SnSi3CGe3 (Cm) by DFT-LDA (remark: doubtful: it includes the strain energy of another functional's geometry) -> enthalpy of formation 0.29 eV/atom
Si₂Bi₂O (No. 139) by PET-MAD-S 1.6 (machine-learned potential) -> volume per atom 30.5 Å³ per atom
KAlTe₂ (No. 140), under biaxial strain of +2% in the (001) plane by GGA-PBEsol (remark: without LO-TO splitting) -> maximum zone-center phonon frequency (no LO-TO splitting) 336 cm^-1
sodium indate (NaInO₂) (No. 166) by GGA-PBEsol -> lowest Γ-point phonon frequency excluding acoustic modes (imaginary reported as negative) -113.8 cm^-1
Al₂TaNbSe₈ (No. 12) by revPBE -> density of states within about 0.4 eV of the Fermi energy 0.268 states/eV per atom
Li4Cl3Br (Cmmm), -3% uniaxial strain along [100], other dimensions held by vdW-DF2 -> calculated Eg 5.60 eV
W₂GeSiO₈ (No. 156) by PW91 (remark: doubtful) -> density of states within about 0.4 eV of the Fermi energy 0.267 states/eV per atom
demicheleite-(Cl) (bismuth sulfide chloride) by PBE+D3(BJ) -> mh* (harmonic average over directions) 0.701 m0
SrCoV3O8 (R-3m) by PBE+U -> unit-cell parameter a 5.931 Å, lattice constant c 18.30 Å
zinc germanium nitride (ZnGeN₂) (No. 160), under biaxial strain of -1.6% in the (0001) plane by PET-MAD-S 1.6 (machine-learned potential) -> lowest Γ-point phonon frequency excluding acoustic modes (imaginary reported as negative) 130.4 cm^-1
ReMoS₂Se₂ (No. 156) by PBE+D3(BJ) -> volume per atom 18.1 Å³ per atom
Cu₆TaVSe₈ (No. 115), under biaxial strain of -2% in the (001) plane by GGA-PBEsol -> volume per atom 20.8 Å³ per atom
RbLiTa₂O₆ (No. 146), keeping the KLiTa₂O₆ lattice by GGA-PBE -> calculated smallest valence-to-conduction band gap at the same k-point 2.652 eV
GeHfO₄ (No. 113) by GGA-PBE (remark: without LO-TO splitting) -> maximum zone-center phonon frequency (no LO-TO splitting) 779 cm^-1
Al₄InN₅ (No. 71) by DFT-LDA -> average electron effective mass 0.37 m0
Cd₃ZnS₃Se (No. 160) by PBEsol+U (remark: doubtful) -> direction-averaged optical dielectric constant 6.593, long-wavelength index of refraction (isotropic average) 2.568